DFT results

GGA-PBEsol gives Ba$_6$SrCa$_2$Zn$_3$ intermetallic [Cmm2, no. 35] (remark: doubtful: it relaxed to a cell whose proportions differ from the given one's by over 8%) an isotropic aggregate V$_P$ of 2.670 km s⁻¹, a shear sound speed (polycrystalline) of 1.616 km s⁻¹ and an elastic Debye temperature θ$_D$ of 155.1 K.
GGA-PBEsol gives ordered LaZnAs$_{0.25}$P$_{0.75}$ [Imm2, no. 44] an isotropic aggregate V$_P$ of 4.961 km s⁻¹, a shear sound speed (polycrystalline) of 2.913 km s⁻¹ and an elastic Debye temperature θ$_D$ of 351.1 K.
PET-OMat-S (machine-learned potential) gives HfAgZn2 [Fm-3m] an isotropic aggregate V$_P$ of 3.894 km s⁻¹, a shear sound speed (polycrystalline) of 1.921 km s⁻¹ and an elastic Debye temperature θ$_D$ of 250.6 K.
PET-MAD-S 1.6+D3(BJ) (machine-learned potential) predicts that hafnium platinum silicide (HfPtSi) [F$\bar{4}$3m, no. 216] has an isotropic aggregate V$_P$ of 4.720 km s⁻¹, a shear sound speed (polycrystalline) of 2.390 km s⁻¹ and an elastic Debye temperature θ$_D$ of 302.3 K.
GGA-PBEsol predicts that Al$_2$Ga$_2$GeO$_8$ [C2/m, no. 12] has an isotropic aggregate V$_P$ of 7.744 km s⁻¹, a shear sound speed (polycrystalline) of 4.192 km s⁻¹ and an elastic Debye temperature θ$_D$ of 635.0 K.
GGA-PBEsol predicts that Zr$_4$PdZn intermetallic [Cmmm, no. 65] has an isotropic aggregate V$_P$ of 4.778 km s⁻¹, a shear sound speed (polycrystalline) of 2.280 km s⁻¹ and an elastic Debye temperature θ$_D$ of 283.1 K.
GGA-PBEsol predicts that TaCo2Ni [P4/mmm] has an isotropic aggregate V$_P$ of 5.930 km s⁻¹, a shear sound speed (polycrystalline) of 3.312 km s⁻¹ and an elastic Debye temperature θ$_D$ of 483.9 K.
GGA-PBEsol predicts that GePt$_3$Si$_2$TiZr$_2$ [Imm2, no. 44] has an isotropic aggregate V$_P$ of 5.186 km s⁻¹, a shear sound speed (polycrystalline) of 2.662 km s⁻¹ and an elastic Debye temperature θ$_D$ of 337.7 K.